Calculated properties

harmonic transition-state theory on rev-vdW-DF2 gives the reaction Al(N(CH3)2)2(EtCp)* → Al(N(CH3)2)2* + (EtCp)* on Al-terminated Ni2Al3(10-11) (remark: this method missed its lab check on barriers; an adsorbate's ring lies on the surface, and has nearly left its metal) a log10(k1/s⁻¹), forward step, T = 200 °C of 7.8, a log10(k1/s⁻¹), forward step, T = 300 °C of 8.8 and a log10(k1/s⁻¹), forward step, T = 400 °C of 9.5.
PBE0-D3(BJ)/SMD//B3LYP-D4 gives Zr-O bond scission by aqueous HF₂⁻ in Zr(OSiH₃)₂(OH)-OSiH₃ (a model cluster for Zr silicate) (3 additional explicit water molecules, 1 M etchant, pathway in which the metal first binds the incoming group) (remark: this method missed its lab check; the change with temperature is unreliable; another path, with a much lower barrier, may be taken instead; the metal has fewer neighbors than in many solids, so may react far more easily than its film; the metal may hold too few waters; ωB97M-V's barriers on metals are below measured ones; forms with a further bridge, which can be much lower, were left out) a log10 of the pseudo-first-order Eyring rate constant per bond in s⁻¹ at 80 °C and 1 mol/L etchant of 4.4.
DFT (r2SCAN) predicts that a Zn atom (bonded to 4 O; 3.24 Å from the defect) at an O vacancy holding one H (charge -1; as H on metal; the missing O was bonded to 1 In, 1 Ga and 1 Zn; nearest metals Ga at 1.6 Å, Zn at 1.7 Å, In at 2.5 Å, Zn at 3.2 Å and Ga at 3.2 Å) in amorphous 1:2:1 indium-gallium-zinc oxide (remark: not checked against measurements; a learned potential made the glass; metals trap two of the electrons, and in HSE06 such forms are almost never as stable as charge +1; without the cell's charged background, about 0.2 eV higher per unit of positive charge; with the core hole its sign may differ) has an initial-state contribution to the Zn 1s binding energy shift from the average over Zn atoms in the defect-free film of -0.12 eV and an initial-state ΔBE(Zn 1s) vs. the same atom without the defect of -0.18 eV.
optB88-vdW//rev-vdW-DF2 predicts that the reaction Ta((CH3)3CN)(N(CH3)2)3(g) + 2 SiH2Cl2(g) → TaSi2(s) + CH3C(CH2)CH3(g) + 2 CH3NCH2(g) + 2 HCN(g) + 7/2 H2(g) + 4 HCl(g) (remark: this method missed its lab check, putting depositions too far uphill) has a ΔE_rxn (electronic) of 10.10 eV, a ΔG at 200 °C with each gas at 1 bar of 2.67 eV, a ΔG at 300 °C with each gas at 1 bar of 1.37 eV and a ΔG at 400 °C with each gas at 1 bar of 0.05 eV.
hybrid DFT (HSE06) predicts that a Si vacancy with added 2 H near the interface of nitrided SiO2 on 4H-SiC(11-20) (site 2.2 Å into 4H-SiC from slab interface 1) (remark: one site in one model; one charge is only metastable; the passivant doesn't stay bonded at the defect; the defect moves or rebonds away from this site; includes a wider rearrangement of the stack; its rebonding leaves an atom further out short of a bond; its depth differs with its charge; this method missed its lab check) has a +4/+2 trap level above the valence band edge of 4H-SiC of -0.22 eV and a +3/+2 trap level above the valence band edge of 4H-SiC of -1.08 eV.
DFT (r2SCAN) predicts that an ordered alloy with Si substituting for 1 of 8 P atoms in InP (F4̄3m, No. 216) (charge-neutral In₈P₇Si cell with F4̄3m symmetry, under [111] uniaxial tensile stress, remaining stresses zero) has a transverse strain perpendicular to the loading direction and to [11̄0] at 1% tensile strain of -0.3 %, a transverse strain perpendicular to the loading direction and to [11̄0] at 2.5% tensile strain of -0.7 %, a transverse strain perpendicular to the loading direction and to [11̄0] at 5% tensile strain of -1.3 %, a transverse strain perpendicular to the loading direction and to [11̄0] at 7.5% tensile strain of -1.8 %, a transverse strain perpendicular to the loading direction and to [11̄0] at 10% tensile strain of -2.2 % and a transverse strain perpendicular to the loading direction and to [11̄0] at 12.5% tensile strain of -2.4 %.
rev-vdW-DF2 predicts that the band of the Si-O stretch of OH bonded to Si (mixed with the motion of the slab's own bonds; bend of CH bonded to two C and Ir; one mode per cell) at the reacting site after the step O-H* + Ir(MeCp)(chd) → O-Ir(chd)* + MeCpH (chd = 1,3-cyclohexadiene) on alpha-cristobalite SiO₂ (101) surface carrying 4.9 × 10¹⁴ single silanols/cm² (lateral cell size 1.6 nm²) (remark: the product may have lower forms) has an average length of the stretching bonds of 1.630 Å.
DFT (r2SCAN) predicts that an In atom (with a share of the trapped electrons; neighbours O at 2.08, 2.41, 2.41 and 2.45 Å; nearest metal In at 3.04 Å; 1.54 Å from the defect) at an O vacancy with one H 2.7 Å away (charge -1; as H on metal; the missing O was bonded to 3 In and 1 Zn; the metals nearest to the vacant site are In at 1.5 Å, In at 2.1 Å, Zn at 2.2 Å, In at 2.4 Å and In at 3.7 Å) in amorphous In-Zn-O with In:Zn = 2:1 (remark: a learned potential made the glass; it may ionize in a larger cell; metals trap two of the electrons, and in HSE06 such forms are almost never as stable as charge +1) has a defect-induced increase in the s-electron population of the atom's sphere of 0.22.
harmonic transition-state theory on rev-vdW-DF2 gives the surface step SiH₄* + F* → SiH₃* + HF* on Si-terminated C54-TiSi₂(111) with 15.4 F per nm² already adsorbed (simulation cell of 1.36 nm² in the surface plane) (remark: this method missed its lab check on clean surfaces' barriers; the surface itself rearranges; the layer rearranges into a lower form than its reference; the layer has a lower arrangement that the search missed; may include a further rebuilding of the surface; the products may have a lower form, or attract; a lower path may have been missed; may be too fast, as any rise to the separated fragments isn't counted) a 300 °C reverse rate constant per site at unit coverages, log10(k/s⁻¹) of 12.5.
hybrid DFT (HSE06) predicts that a Ge-on-P substitution in Ga₃AlP₄ (P4̄3m, No. 215) (atomically ordered alloy) (remark: not checked against measurements) has a PL FWHM (300 K, electron capture, initial charge 0) of 0.33 eV.
DFT (PBEsol) gives a single niobium atom on the (110) face of tantalum (remark: the same calculation in r2SCAN+rVV10 missed its lab check on barriers; functionals disagree on its spin) an activation energy for adatom hopping along the easiest direction of 0.443 eV.
hybrid DFT (HSE06) gives an O atom (bonded to 2 Si at 1.60 to 1.64 Å with an angle of 123°; 3.5 Å from the defect's centre; 5.9 Å into the amorphous SiO2 from the other interface) at an O vacancy (charge 0; 5.7 Å into the amorphous SiO2 from the interface) in a stack of model 2 of an amorphous SiO₂ film on amorphous InGaZnO₄ (remark: one small model of the interface) a ground-state O partial charge from intrinsic atomic orbitals of -0.95 e.
r²SCAN+rVV10 gives the band of the symmetric Hf-N stretch of N bonded to two C and Hf (mixed with the rock of CH3 bonded to N; symmetric N-C stretch of CH3 bonded to N; one mode per cell) at the reacting site after the step O-H* + Hf(NMe2)4 → O-Hf(NMe2)3* + HNMe2 on AlN(101̄0) surface with each top-layer Al capped by one OH and each top-layer N by one H (lateral cell size 0.9 nm²) (remark: noisy force constants; the product may have lower forms) a harmonic frequency ω of 531 1/cm and a harmonic frequency with H replaced by D of 467 1/cm.
r²SCAN+rVV10//rev-vdW-DF2 predicts that IrF₆ on Al/Ir-terminated IrAl(110) with 15.6 preadsorbed Ir atoms per nm² (simulation cell of 1.02 nm² in the surface plane) (remark: the same calculation in rev-vdW-DF2 missed its lab check on clean surfaces; the surface itself rearranges; an adsorbed state may be short-lived; it may split as it lands) has a ΔΔE_ads vs. clean surface (positive = weaker binding) of 1.74 eV.
HSE06-D3(BJ)//r²SCAN+rVV10 with a CCSD(T) cluster correction gives the etch step (*N)SiF3 + Cl(g) → *N• + SiClF3(g) (Cl• breaking the last Si-N back bond, from the Si side; once the site has reacted with 2 HF) on β-Si3N4(0001) with 6.0 F and 6.0 NH per nm² (1.50 nm² cell) (remark: not checked against measurements; without the halogen atom's spin-orbit coupling) a ΔEr from isolated reactants to desorbed products of 0.42 eV and a final-state energy before desorption, relative to the separated reactants of 0.05 eV.
DFT (r2SCAN) predicts that an O atom (bonded to 2 In and 2 Zn; 3.12 Å from the defect) at an O vacancy holding one H (charge -1; as H on metal; the missing O was bonded to 1 In and 3 Zn; nearest metals Zn at 1.8 Å, Zn at 2.0 Å, Zn at 2.2 Å, In at 2.7 Å and Zn at 3.0 Å) in amorphous In-Zn-O with In:Zn = 1:5 (remark: such values missed their lab check; a learned potential made the glass; it may ionize in a larger cell; metals trap two of the electrons, and in HSE06 such forms are almost never as stable as charge +1; includes a lasting rearrangement of the glass) has a C_Q (e²qQ/h) of ¹⁷O of 2.39 MHz and an electric-field-gradient (EFG) asymmetry η of 0.49.
BEEF-vdW on rev-vdW-DF2 geometries gives an ordered monolayer of the amine C6H7N (R-NH2 → RNH2*, R = phenyl) on bare TiO₂(110) in the rutile structure (molecules packed at 5.23 per nm², 2 to a cell) (remark: this kind of calculation missed its lab check; sensitive to the slab's thickness; such changes were mostly too negative; not every molecule is bonded to the surface) a coating-induced vacuum level shift without band bending of -0.61 eV.
HSE06 ΔSCF predicts that an O atom (bonded to 3 Zn at 1.98 to 2.08 Å and 1 In at 2.15 Å; 2.9 Å from the defect's centre; 5.7 Å into the amorphous InGaZn4O7 from the interface) at an O vacancy (charge 0; 5.5 Å into the amorphous InGaZn4O7 from the interface) in a stack of amorphous InGaZn₄O₇ capped with amorphous HfO₂ (remark: atoms' shifts narrowly missed their lab check; one small model of the interface) has a XPS binding-energy shift of O 1s from the same atom's defect-free value of -0.07 eV.
hybrid DFT (HSE06) predicts that a Co-on-Zn substitution in zinc blende ZnS (charge-state-specific ground-state geometry) (remark: not checked against measurements) has a diagonal component of the isotropic elastic dipole tensor, P11 = P22 = P33 (charge state 0, positive for lattice expansion) of -0.4 eV.
rev-vdW-DF2//r²SCAN+rVV10 gives SiH3(NiPr2) adsorbed on amorphous HfO2 with 6.7 F per nm² (coverage 0.84 per nm², intact) (remark: not checked against measurements; one small patch, and a learned potential made the glass; the surface is metastable, as it has a lower form) an adsorption energy E_ads (negative = exothermic) of -0.91 eV.
HSE06-D3//r²SCAN+rVV10 predicts that HNMe2 adsorbed on GaAs(100)-(2×2), ending in As-S pairs (intact molecule, surface coverage 0.78 nm^-2) (remark: not checked against measurements) has an adsorption energy E_ads (negative = exothermic) of -1.06 eV.
PBEsol on HSE06 geometries gives S on C's site next to interstitial N in 4H-SiC (P63mc) (4H polytype, charge 0, spin 1/2, on the hexagonal site of C, about C1 symmetry, nucleus: Si with 4 C at 1.88 to 1.89 Å and 1 Si at 2.63 Å, 2.63 Å from the atom with the most spin) (remark: this charge is never the stable one; the isotropic part lacks core polarization) a ²⁹Si isotropic hf coupling (Axx + Ayy + Azz)/3 of 1.94 MHz and a ²⁹Si dipolar hyperfine coupling T (A∥ = a_iso + 2T) of -2.27 MHz.
ωB97M-V//ωB97X-D3(BJ) predicts that gaseous Ni(CO)(NCMe) (name: (acetonitrile)(carbonyl)nickel) (remark: not checked against measurements) has an electron affinity (adiabatic, anion rearranged) of 0.37 eV.
DFT (r2SCAN) gives TaAl₃ (I4/mmm, No. 139) (tI8 D0₂₂, shear loading on (001) toward [010], all other stresses relaxed) (remark: past the first instability in r2SCAN) a Ta-Al bond length (most elongated bond of this type) under a shear strain of 24.5% of 3.414 Å, a Ta-Al bond length (most elongated bond of this type) under a shear strain of 28% of 3.514 Å, a Ta-Al bond length (most elongated bond of this type) under a shear strain of 30% of 3.574 Å, a Ta-Al bond length (most elongated bond of this type) under a shear strain of 31.5% of 3.618 Å and a Ta-Al bond length (most elongated bond of this type) under a shear strain of 33.2% of 3.674 Å.